{"compound": "an isolated pair of neutral Mg and Pb atoms", "system": "lowest electronic state found, positive if the Pb end is positive", "method": "scalar-relativistic r2SCAN", "dipole moment μ at an interatomic distance of 2 Å [D]": -1.59, "dipole moment μ at an interatomic distance of 2.2 Å [D]": -1.98, "dipole moment μ at an interatomic distance of 2.4 Å [D]": -2.28, "dipole moment μ at an interatomic distance of 2.6 Å [D]": -2.50}
{"compound": "SiO2(101) (α-cristobalite, single SiOH: 4.9 nm⁻²)", "system": "Ta atom (in C10H29N4Ta; bonded to 4 N, and to O of the surface) of reacted Ta(NtBu)(NMe2)3 (turned into C10H29N4Ta (with H2 from the slab, on O)), surface concentration Γ = 0.61 nm⁻²", "method": "r2SCAN ΔSCF on r2SCAN+rVV10 geometries", "remark": "its lab check passed, but had no case like this; its calibration, in a metal, may not carry over; other products may be lower; less sure for a transition metal in a compound", "Ta 4f7/2 binding energy (referenced to the vacuum level of the adsorbate-free surface, calibrated to one measured line) [eV]": 30.51}
{"compound": "Al(C2H5)I adsorbed on Al-terminated Al3Ta(110)", "method": "r2SCAN+rVV10//rev-vdW-DF2", "remark": "the same calculation in rev-vdW-DF2 missed its lab check", "formation energy (reference phases: Al(s), CH4(g), HI(g), H2(g)) [eV]": -0.70}
{"compound": "amorphous InGaZnO4 (a-InGaZnO4)", "system": "O atom (bonded to 1 In, 1 Ga and 2 Zn; 3.01 Å from the defect) at an O vacancy holding one H (charge +1; as H on metal; the missing O was bonded to 1 In, 1 Ga and 1 Zn; nearest metals In at 1.9 Å, Ga at 2.3 Å, Zn at 2.4 Å, In at 2.8 Å and In at 3.4 Å)", "method": "r2SCAN", "remark": "such values missed their lab check; a learned potential made the glass", "nuclear quadrupole coupling constant C_Q of ¹⁷O [MHz]": -1.51, "quadrupole asymmetry parameter η": 0.34}